Calculations on a (103)-oriented surface of HfTi2O6 (I41/amd, no. 141) with r2SCAN+rVV10 yield an ionization potential of 7.57 eV.